When Ni(111) on MoN(10−11) (δ-MoN structure) is calculated with r2SCAN+rVV10, the work of separation W_sep is 3.51 J/m2, the metal–substrate work of adhesion Wa (not exceeding 2σ_metal) is 3.51 J/m2, the contact angle is 65 degrees and the interface spacing is 1.70 angstrom. When Se in place of Si at the interface of Er3Si5(0001) on Si(111) (1.3×10¹⁴ per cm²) is calculated with HSE06 (remark: this method puts another site lower; a lone dopant may differ; an idealized interface; the same calculation in r2SCAN failed its lab check), the interface segregation energy E_seg with respect to bulk Si is -1.86 eV, the interfacial segregation energy relative to bulk Er3Si5 is 0.81 eV and the ΔE for impurity transfer (bulk Si → bulk Er3Si5) is -2.66 eV. We ran r2SCAN+rVV10 on Fe3Si(111) on rhombohedral InSe(0001) (remark: this method failed a lab check: work of separation) and found that its work of separation W_sep is 1.75 J/m2. We ran r2SCAN+rVV10 with HSE06 band edges on the cubic ZnS(110)/CsICl2(01-12) heterointerface and found that its valence band offset Ev(film) − Ev(substrate) is 0.73 eV and its conduction band offset Ec(film) − Ec(substrate) is 0.93 eV. When I41/amd CaCrO4(110) on Fm-3m SrSe(100) is calculated with r2SCAN+rVV10 with HSE06 band edges, the valence band offset Ev(film) − Ev(substrate) is -3.01 eV and the conduction band offset Ec(film) − Ec(substrate) is -2.39 eV. When Pt3Sn(111) deposited on zircon-structured HfSiO4(100) is calculated with r2SCAN+rVV10 (remark: this method failed a lab check: a work of adhesion's change between two substrates), the work of separation W_sep is 0.78 J/m2, the metal–substrate work of adhesion Wa (not exceeding 2σ_metal) is 0.78 J/m2 and the contact angle is 123 degrees. When W(110) deposited on Hf-ended orthorhombic perovskite-structured SrHfO3(010) is calculated with r2SCAN+rVV10 with HSE06 band edges, the Schottky barrier Φn is 2.11 eV. We ran r2SCAN with HSE06 band edges on a Zn contact to Ge(110) and found that its Schottky barrier Φn is 0.58 eV and its Schottky barrier Φp is 0.07 eV. We ran HSE06 with spin–orbit coupling on In0.0625Al0.9375As/InAs on InP(001) and found that its conduction band offset Ec(second layer) − Ec(first layer) is -0.847 eV, its valence band offset Ev(first layer) − Ev(second layer) is -0.494 eV, its calculated band gap of the first layer is 1.660 eV and its calculated band gap of the second layer is 0.319 eV. We ran r2SCAN+rVV10 on F-43m CuBr(110) on P-4m2 InGaAs2(112) [zincblende (110)] and found that its ideal work of separation is 0.83 J/m2, its shortest interatomic distance across the interface is 2.30 angstrom and its interface dipole Δ is 0.10 eV. When a V contact to 6H-SiC(0001) is calculated with r2SCAN with HSE06 band edges (remark: this method failed its lab check), the Schottky barrier Φn is 0.74 eV and the Schottky barrier Φp is 2.17 eV. When Ti3Al(10-10) on Ca4As2O(001) is calculated with r2SCAN+rVV10, the shortest interatomic distance across the interface is 2.63 angstrom and the interface dipole Δ is 1.28 eV.